Computed values

DFT-r2SCAN gives CrNb$_{5}$O$_{6}$ (P4/mmm, tetragonal) a mass density of 6.97 g/cm^3, a cohesive energy of 6.53 eV per atom and a DOS(E$_{F}$) of 0.339 per eV per atom.
DFT-r2SCAN gives InZr$_{2}$SiN$_{5}$ (P6$_{3}$/mmc, hexagonal) a mass density of 6.27 g/cm^3, a ΔE vs. competing phases of 311 meV/atom and a cohesive energy of 5.69 eV per atom.
r2SCAN+rVV10 gives Si$_{2}$Sb$_{2}$Te (P3m1, trigonal) a mass density of 5.11 g/cm^3, a ΔE vs. competing phases of 250 meV/atom, a cohesive energy of 3.34 eV per atom and a DOS(E$_{F}$) of 0.26 per eV per atom.
r2SCAN+rVV10 predicts that Sc$_{2}$SbS$_{5}$ (P$\bar{1}$, triclinic) has a mass density of 3.41 g/cm^3, a ΔE vs. competing phases of 76 meV/atom and a cohesive energy of 4.73 eV per atom.
DFT-r2SCAN gives Hf$_{2}$Mn$_{3}$Al (P6$_{3}$/mmc, hexagonal) a mass density of 9.34 g/cm^3, a ΔE vs. competing phases of 2 meV/atom, a cohesive energy of 4.62 eV per atom and a DOS(E$_{F}$) of 0.65 per eV per atom.
DFT-r2SCAN gives BaGa3SbO5 (Cm) a mass density of 4.97 g/cm^3, a ΔE vs. competing phases of 148 meV/atom and a cohesive energy of 4.67 eV per atom.
DFT-r2SCAN predicts that LaRh$_{2}$Ga$_{2}$ (P4/nmm, tetragonal) has a mass density of 8.53 g/cm^3, a ΔE vs. competing phases of 12 meV/atom, a cohesive energy of 4.98 eV per atom and a DOS(E$_{F}$) of 0.46 per eV per atom.
DFT-r2SCAN gives V$_{4}$Rh (C2/m, monoclinic) a mass density of 7.70 g/cm^3, a ΔE vs. competing phases of 54 meV/atom, a cohesive energy of 5.08 eV per atom and a DOS(E$_{F}$) of 0.69 per eV per atom.
DFT-r2SCAN predicts that KCaGd$_{2}$Y$_{3}$O$_{5}$Cl$_{6}$ (Cm, monoclinic) has a mass density of 3.79 g/cm^3.
r2SCAN+U predicts that Ge$_{3}$MoO$_{6}$ (R$\bar{3}$, rhombohedral) has a mass density of 4.41 g/cm^3 and a ΔE vs. competing phases of 72 meV/atom.
DFT-r2SCAN predicts that LiMgSc$_{5}$V$_{2}$N$_{8}$ (P3m1, trigonal) has a mass density of 4.38 g/cm^3, a ΔE vs. competing phases of 85 meV/atom, a cohesive energy of 5.85 eV per atom and a DOS(E$_{F}$) of 0.14 per eV per atom.
DFT-r2SCAN predicts that Ba$_{2}$Ge$_{2}$Bi (C2/m, monoclinic) has a mass density of 5.91 g/cm^3, a ΔE vs. competing phases of 83 meV/atom, a cohesive energy of 3.56 eV per atom and a DOS(E$_{F}$) of 0.18 per eV per atom.